Simulation summary

- ZrWN2 in P-6m2, O substituting for N (next to 2 W and 3 Zr), 1 in 16: r2SCAN a-axis length 3.654 Å, lattice parameter c 4.421 Å, average nearest-neighbor distance at the 5-coordinate dopant site 2.208 Å, relative change in volume per atom 0.193 %
- AlAgZr(112̄0) slab in P6₃/mmc, no. 194, 4.5 Å thick layer: r2SCAN+rVV10 DOS near EF (about ±0.2 eV) 0.896 states/eV per atom
- CdHgSTe in R3m, no. 160, As_S, substitution level 1/7: r2SCAN (remark: doubtful) substitution energy E_sub 1.16 eV
- InY₅Te₄(100) slab in I4/m, no. 87, 9.6 Å thick layer: PBEsol workfunction 3.19 eV
- Ba₄SbTe₂Br in I4/mmm, no. 139, Te_Sb⁰, pure-element reservoirs, 40-atom supercell: AM05 (remark: doubtful) formation energy -0.74 eV
- Ga₂Cu₂MgSr(112̄0) slab in P3̄m1, no. 164, 4.3 Å thick layer: HSE06 (remark: doubtful: it includes the strain energy of another functional's geometry) specific surface energy 0.90 J/m2
- HgAg₂GeSSe₃(010) slab in Cm, no. 8, 16.6 Å thick layer: MS-B86bl EA 4.97 eV
- AlHfC₂ in P4/mmm, no. 123: optB88-vdW DOS near EF (about ±0.4 eV) 0.533 states/eV per atom
- Ge₃Si₂C in P3m1, no. 156, Al_Si (site 1 of 2), substitution level 1/18: HISS DOS near EF (about ±0.4 eV) 0.049 states/eV per atom
- PdCo, thin film exposing the (0001) face, slab thickness ca. 8 Å, Miller indices {111} in the underlying cubic lattice, Pt substitution at the outermost Pd positions: HSE06 (remark: doubtful: the run may have ended in a false, metastable or unconverged electronic or spin state) DOS near EF (about ±0.2 eV) 0.255 states/eV per atom, spin polarization near the Fermi level 14.49 %, max. atomic spin moment ms 2.280 μ_B
- Pd₅V(010) slab in Cmmm, no. 65, 22.8 Å thick layer: PBEsol workfunction 4.77 eV
- WK₃S₄ in I4̄3m, no. 217: MACE-MPA-0 (machine-learned potential) (remark: without LO-TO splitting) ω_max(Γ) 391 cm⁻¹